Calculated properties

Compound  Symmetry  System  Functional  Work function Φ [eV]
RhFeCa2O6 (11-2)  #2  top layer half a layer of O, then Ca2FeRhO2  r2SCAN  5.79
Zn2CuLa (021)  #63  top layer La, then Zn  r2SCAN  2.94
CoTa2 (110)  #140  top layer Ta, then 2 Co  r2SCAN  3.96
Cu3Au-type Ir3Sc (110)  -  top layer ScIr, then 2 Ir  r2SCAN  3.78
Nb4FeS8 (10-10)  #194  top layer half a layer of Nb, then 2 S, 2 S, FeNb2, 2 S, 2 S, 2 Nb and 2 S  r2SCAN  4.20
TbRh2Si2  I4/mmm  (101) surface, ending in Tb over Rh  r2SCAN  2.62
TiZrSe4 (001)  #10  top layer 2 Se, then ZrTi  r²SCAN+rVV10  5.59
Cd2SnGeAs4  I-4  (101) surface, ending in half a plane of Cd over As  r²SCAN+rVV10  4.01
Al3RhYLa2Si2 (011)  #38  top layer half a layer of Al, then LaRhAl  r2SCAN  3.49
Cr2AlSe4 (100)  #227  top layer Al, then Cr2Se4  r2SCAN  4.67
Bi3Ba5 (10-11)  #193  top layer half a layer of Ba, then Bi, Ba, BaBi, Ba, Bi, 2 Ba and Bi  r²SCAN+rVV10  2.58
InTe  Fm-3m  (100) surface, ending in InTe over InTe  r²SCAN+rVV10  4.45
AlGaV4N2 (0001)  #187  top layer half a layer of Ga, then V  r2SCAN  4.73
Pt7Ca10Si3 (0001)  #193  top layer 2 Ca, then 3 Pt  r2SCAN  2.64
L12 Pt3Cr (110)  -  top layer CrPt, then 2 Pt  r2SCAN  4.37
TiCu2S4 (001)  #74  top layer half a layer of Cu, then 2 S  r2SCAN  6.00
Pd3Sr2P3 (116)  #71  top layer 2 P, then Pd  r2SCAN  3.54
In11Ni6La5 (100)  #65  top layer Ni, then 2 Ni  r2SCAN  3.93
Al4Ga3MgBa2 (100)  #115  top layer BaMgGaAl2, then BaGa2Al2  r2SCAN  3.41
eta-Al2NiTi3O (100)  -  top layer half a layer of Ti, then Ti  r2SCAN  3.50
C15 NbCo2  Fd-3m  (111) surface, ending in Nb over Co  r2SCAN  4.13
Rh3Mg2Sb2 (01-12)  #160  top layer half a layer of Mg, then Mg and 2 Rh  r2SCAN  3.53
AuLi3 (110)  #225  top layer AuLi3, then AuLi3  r2SCAN  3.15
Al5Ga4 (010)  #65  top layer Ga2Al, then 3 Al  r2SCAN  4.37
Al4AuScGe2 (0001)  #166  top layer Al, then Ge  r2SCAN  4.00
Zn17Ho2 (01-12)  #166  top layer 3 Zn, then 3 Zn and 3 Zn  r2SCAN  4.17
Cr5Al8  R3m  (11-20) surface, ending in Al over Cr2Al3  r2SCAN  4.37
PtRhMg2 (100)  #225  top layer 2 Mg, then RhPt  r2SCAN  2.79
Nb3S4 (11-20)  #176  top layer half a layer of S, then Nb  r2SCAN  4.72
Rh3In2S2  R-3m  (10-11) surface, ending in S over Rh2In  r2SCAN  5.28
Al2Fe3Si4 (100)  #63  top layer Al2Fe3Si4, then Al2Fe3Si4  r2SCAN  4.90
Sr2TmReO6  Fm-3m  (311) surface, ending in SrO (out of SrO2) over O  r2SCAN  2.51